{"formula": "triclinic Al2B2P3Sb", "sg": "P1", "xc": "GGA-PBEsol", "unit-cell parameter a [Å]": 3.418, "cell length b [Å]": 6.370, "lattice parameter c [Å]": 6.574, "mass per unit volume [g cm⁻³]": 3.554, "⟨dNN⟩ [Å]": 2.110, "average distance from P to the nearest atom [Å]": 1.993}
{"formula": "Mo3Se5S", "sg": "Cm", "xc": "GLLB-SC", "computed VBM–CBM gap [eV]": 1.16}